First-principles data

Compound & Symmetry & Case & Theory & Remark & Result \\
\hline
(001) Sc$_{2}$Ge surface & P4/nmm & 22.3 Å thin film & vdW-DF3-opt2 & doubtful: it includes the strain energy of another functional's geometry & surface energy 1.10 J/m² \\
(110) BaIn$_{3}$Bi$_{2}$ surface & C2/m & 10.6 Å thin film & HSE12s & doubtful: it includes the strain energy of another functional's geometry & surface energy 0.34 J/m² \\
orthorhombic Sb$_{2}$S$_{3}$ & - & vanadium incorporated on the antimony sublattice (3-fold site), substituted fraction x = 1/16 & PBEsol & - & net spin moment of the cell 2 μB; largest spin moment on one atom 2.233 μB \\
LaY3Po4 & Pm-3m & - & PBEsol & - & calculated band gap 0.00 eV \\
Co$_{5}$IrCu$_{2}$Al$_{6}$ & Pm & - & MACE-MPA-0 (machine-learned potential) & - & energy of mixing from Co3CuAl3 and Ir3CuAl3 in the R3m structure -12.00 meV/atom \\
ordered GaAs$_{0.875}$Sb$_{0.125}$ & P3m1 & - & r2SCAN & - & lattice constant a 4.036 Å; lattice constant c 26.64 Å \\
Ti4Al & Imma & (100) surface, 4.4 Å film & EAM (force field) & - & surface energy 1.18 J/m² \\
ordered CdSe$_{0.375}$Te$_{0.625}$ & Cm & manganese incorporated on the cadmium sublattice (site 5 of 5), substituted fraction x = 1/16 & PET-OMat-S (machine-learned potential) & - & substitution energy 0.57 eV \\
Ru2CoCuAl4 & P4mm & (110) surface, 4.2 Å film & HSE06 & doubtful & work function 4.65 eV \\
(110) half-Heusler ZrPdGe surface & - & 6.5 Å thin film & LDA & - & calculated band gap 0.00 eV \\
(110) TiAu$_{3}$Zn$_{2}$ surface & P4/mmm & 8.6 Å thin film & WC & doubtful: it includes the strain energy of another functional's geometry & surface energy 1.57 J/m² \\
Fr$_{2}$LaAgBr$_{6}$ & Fm-3m & neutral vacancy on the bromine sublattice, 40 atoms/cell & HSE06 & - & calculated widest gap near the Fermi level 1.726 eV; calculated gap between filled and empty levels 1.298 eV; net spin moment of the cell 1 μB; largest spin moment on one atom 0.340 μB \\
YRh6Si4 & P-6m2 & neutral Rh vacancy (4-fold site), 33-atom cell & HSE06 & - & density of states within about 0.4 eV of the Fermi level 0.264 states/eV per atom \\
Hf$_{3}$Te$_{2}$ & I4/mmm & two-dimensional (2D) nanosheet, 3 monolayers & r²SCAN+D3(BJ) & - & mean distance to the nearest neighbour 2.936 Å; height between the outermost atoms 24.27 Å; mean spacing of the layers 9.101 Å \\
Al8N7P & Cm & neutral N vacancy (site 6 of 7), 32-atom cell & TM & doubtful: the moment doesn't fit the electron count, so bands are partly filled on this k-mesh & net spin moment of the cell 0.753 μB; largest spin moment on one atom 0.065 μB \\
Mg8SiSn3 & Pm-3m & - & r2SCAN & - & volume 24.6 Å³ per atom \\
1T-HfTe$_{2}$ & - & neutral vacancy on the hafnium sublattice, in the hafnium-rich limit, using a cell of 27 atoms & rev-vdW-DF2 & - & formation energy 4.00 eV \\
(100) UIr$_{2}$Ge$_{2}$ surface & P4/nmm & 8.3 Å thin film & r2SCAN & not the ground state; doubtful: it includes the strain energy of another functional's geometry & surface energy 1.41 J/m² \\
(100) Sc$_{2}$GeTe$_{4}$ surface & I-4m2 & 5.8 Å thin film & HSEsol & - & electron affinity 3.95 eV \\
ordered Mg$_{0.625}$Zn$_{0.375}$O & P2/m & neutral vacancy on the magnesium sublattice (site 2 of 3), 32-atom cell, chemical potentials of the pure elements & MS0 & doubtful: it includes the strain energy of another functional's geometry & formation energy 8.29 eV \\
(010) ScPtGaAl surface & Cmc2$_{1}$ & 9.7 Å thin film & HSE06 & - & calculated band gap 0.00 eV \\
SrCaNI & R-3m & - & MS0 & - & calculated smallest direct gap 2.565 eV \\
(110) MgSiO$_{3}$ post-perovskite surface & Cmcm & 10.3 Å thin film & HSE06 & - & ionization potential 7.10 eV \\
(110) Heusler ScCu$_{2}$Al surface & - & 8.7 Å thin film & AM05 & - & density of states within about 0.2 eV of the Fermi level 0.559 states/eV per atom \\